Calculations on InGa3Al2P4As2 (space group Cm) with HSE06 (remark: doubtful: it includes the strain energy of another functional's geometry) yield an energy relative to the composition-weighted average of Ga$_{2}$AlP$_{2}$As and In$_{2}$AlP$_{2}$As in their Cm forms of 10.28 meV/atom.

Calculations on AlAsGaInP$_{2}$ (space group Cm) with vdW-DF3-opt1 (remark: doubtful: it includes the strain energy of another functional's geometry) yield an energy relative to the composition-weighted average of Ga$_{2}$AlP$_{2}$As and In$_{2}$AlP$_{2}$As in their Cm forms of 8.128 meV/atom.